r2SCAN predicts that CuAuS4 (space group P2/c) (at a temperature of 600 K) has a κ_L of 3.1 W/(m K), an isotope-pure lattice thermal conductivity (LTC) of 3.1 W/(m K), a polycrystalline lattice thermal conductivity (100 nm grain size) of 2.0 W/(m K), a phonon thermal diffusivity of 1.5 mm²/s, a C_V of 2.11 MJ/(m³ K) and a heat-capacity-weighted relative anharmonic linewidth (% of phonon frequency) of 5.1.